Calculated properties

Within r2SCAN, Ga on Si's site next to interstitial C in 4H-SiC (P63mc) (4H polytype, charge -1, on the Si site with 4 C at 1.88 to 1.89 Å and the C site with 4 Si at 1.88 to 1.90 Å) (remark: such values missed their lab check; the frozen core may make Si's shifts 10 to 20% too large) is found to have an initial-state chemical shift of the silicon 2p binding energy for one atom 2.4 Å from the centre of the defect, referenced to the perfect lattice of -0.59 eV, an initial-state chemical shift of the silicon 2p binding energy for one atom 2.5 Å from the centre of the defect, referenced to the perfect lattice of -0.77 eV, an initial-state chemical shift of the silicon 2p binding energy for one atom 2.9 Å from the centre of the defect, referenced to the perfect lattice of -0.76 eV, an initial-state chemical shift of the silicon 2p binding energy for one atom 3.6 Å from the centre of the defect, referenced to the perfect lattice of -0.32 eV, an initial-state chemical shift of the silicon 2p binding energy for one atom 3.7 Å from the centre of the defect, referenced to the perfect lattice of -0.48 eV and an initial-state ΔEB(Si 2p), defective minus perfect crystal, for a single atom 3.9 Å from the defect centre (lower signed value of 2 site types there) of -0.45 eV.
Within r2SCAN, a Pt atom occupying a Si lattice site (PtSi) in zinc-blende GeSi (ordered alloy, q = -2) (remark: such values missed their lab check; metastable, as the same atoms form a lower defect; the ground state's spin is unsure; one k-point can split like atoms by about 0.3 eV; the frozen core may make Si's shifts 10 to 20% too large) is found to have a Si 2p binding-energy shift from the defect-free crystal in the initial-state approximation (average of 2 atoms 3.8 Å from the defect center) of -0.49 eV, an initial-state Si 2p core-level binding energy shift relative to the pristine crystal, averaged over 4 atoms at 3.9 Å from the defect center (lower value of 2 inequivalent site types at that distance) of -0.59 eV, a Si 2p BE(defective) − BE(pristine), initial state only, 2-atom mean for the higher-valued of 2 kinds of site at 3.9 Å from the defect centre of -0.50 eV, a Si 2p binding-energy shift from the defect-free crystal in the initial-state approximation (average of 3 atoms 4.0 Å from the defect center) of -0.67 eV and an initial-state chemical shift of the silicon 2p binding energy for one atom 4.1 Å from the centre of the defect, referenced to the perfect lattice of -0.66 eV.